Simulation summary

We ran r2SCAN+D4 on Sb2AsSe [Cm] and found that its shear modulus G is 14 GPa and its Young's modulus of elasticity is 39 GPa.
We ran r2SCAN+rVV10 on Hg1 In3 Sr1 [#107] and found that its bulk modulus is 48 GPa.
When the (121) surface of Mn2Ga3 [P4/m] is calculated with RPBE, the N adsorption energy (RPBE) is 0.38 eV.
We ran r2SCAN on Hf2 Ni1 [#12] and found that its bulk modulus is 130 GPa.
We ran r2SCAN on As2 O1 Zr6 (310) [#12] and found that its work function Φ is 3.75 eV.
We ran r2SCAN on Pd1 Sb1 Se1 (100) [#198] and found that its surface energy σ is 0.48 J m⁻².
When Co13 Pt3 [#187] (double counting: fixed, kelvin: 600) is calculated with r2SCAN+DMFT at 600 K with a fixed double counting, the spectral weight on magnetic ions normalised to the total at the poorer edge of the DMFT energy gap, assigned 0 if there is no gap or a broad band sets it is 0.00 %.
We ran RPBE on Ge1 Pd1 Sb1 (001) [#61] and found that its E_ads of CO (RPBE) is -0.56 eV, its E_ads of COOH (RPBE) is -0.10 eV and its DFT-RPBE adsorption energy of CO relative to that of COOH is -0.46 eV.
When Heusler Au2ZrIn (111) [#225] is calculated with r2SCAN, the surface energy σ is 0.99 J m⁻².
We ran r2SCAN on the (001) surface of scheelite-type BaWO4 [I41/a] and found that its adsorption energy of atomic hydrogen on a surface anion is 1.64 eV.
When B1 Ba1 F5 [#31] (atoms: as cut) is calculated with G0W0@r2SCAN, the quasi-particle gap from single-shot GW is 12.36 eV.
We ran r2SCAN on the (10-12) surface of Ti2Nb2GaC3 [P63/mmc] and found that its work function Φ is 3.38 eV.
When Ni5 O6 [#12] is calculated with r2SCAN, the elongation of the equilibrium crystal habit is 1.01, the degree of flatness of the equilibrium particle shape is 1.13, the largest {hkl} Wulff area fraction is 52 %, the mean specific surface energy of the Wulff polyhedron is 1.05 J m⁻² and the formation energy of a 5 nm nanoparticle is -1.015 eV atom⁻¹.
We ran r2SCAN+rVV10 on CaMg8Zn3Te12 [P1] and found that its average volume per atom is 32.8 Å³ per atom.
We ran G0W0@r2SCAN on Al2 Ge2 O7 [#15] and found that its computed difference between the direct and fundamental G0W0 band gaps without excitonic effects is 0.00 eV.
When La1 Ni1 Zn1 [#62] is calculated with r2SCAN, the computed electronic band gap is 0.00 eV.
When permingeatite (Cu3SbSe4) is calculated with HSE06, the computed electronic band gap is 0.00 eV. Experiment gives Cu3SbSe4 (I-42m) a band gap of 0.31 eV (300 K, reported gaps scatter widely, probably defects, absorption).
We ran LDA on Al3 C4 Hf2 [#194] and found that its magnetic moment is 0.00 Bohr magnetons per atom.
When the (31-3) surface of Hf5O2N5 [C2/m] is calculated with r2SCAN, the work function Φ is 2.69 eV.
We ran HSE06, as a correction to r2SCAN+rVV10 on the (0001) surface plane of tetradymite (Bi2Te2S) and found that its HSE06 ionization potential is 5.19 eV and its EA (HSE06) is 4.56 eV.
When rhombohedral Bi2Se3 is calculated with r2SCAN+D4, the elongation of the equilibrium crystal habit is 1, the degree of flatness of the equilibrium particle shape is 3.19, the largest {hkl} Wulff area fraction is 58 %, the mean specific surface energy of the Wulff polyhedron is 0.25 J m⁻², the formation energy of a 5 nm nanoparticle is -0.364 eV atom⁻¹ and the Wulff shape sphericity Ψ is 0.74.
We ran r2SCAN, against HSE06's band edges on an iron-on-silicon substitution in δ′-SrSiO3 and found that its E_C − E_D is 5.46 eV, its defect acceptor level above the valence band edge is 2.44 eV and its deepest defect transition level, from the nearer of the VBM and CBM is 2.44 eV.
We ran r2SCAN on Al7 Zn5 [#25] and found that its signed spin polarisation of the current (majority +, minority −) is 0.00 %, its lowest intraband plasma frequency over all polarization directions is 8.66 eV, its largest principal plasma frequency is 9.69 eV, its ρλ product is 7.8 10⁻¹⁶ Ω m², its ρ_0λ along the optimal transport axis is 7.3 10⁻¹⁶ Ω m² and its product of bulk resistivity and mean free path along the least favourable axis is 8.4 10⁻¹⁶ Ω m².
When olivine-type Mg2SnSe4 is calculated with r2SCAN, the heat of formation is -1.02 eV atom⁻¹.